Simulation summary

compound; case; theory; remark; result
β-silicon nitride; V_Si, charge 0, spin 1, about Cs symmetry, nucleus: N with 2 Si at 1.70 to 1.71 Å, with the most spin, mean of 2 alike; r2SCAN on HSE06 geometries; in a test radical the isotropic part was over 25% off the all-electron value; "isotropic ¹⁴N hyperfine coupling a 22.6 MHz; axial ¹⁴N hyperfine coupling b (A∥ = a + 2b) 17.8 MHz"
a-InGaZnO (In:Ga:Zn = 1:1:2); "O atom (bonded to 2 Ga and 1 Zn; 2.03 Å from the defect) at an O vacancy holding one H (charge -1; as H on metal; the missing O was bonded to 2 Ga and 1 Zn; nearest metals In at 1.8 Å, Zn at 2.1 Å, Ga at 2.7 Å, In at 3.0 Å and Ga at 3.1 Å)"; HSE06 on r2SCAN geometries; "such values missed their lab check; a learned potential made the glass; it may ionize in a larger cell; metals trap two of the electrons, and in HSE06 such forms are almost never as stable as charge +1"; quadrupole coupling C_Q of ¹⁷O 4.17 MHz